DFT results

We ran r2SCAN on K3PuO4(OH)2·2H2O (P21/c) and found that its c_v at 298 K is 0.570 J g⁻¹ K⁻¹.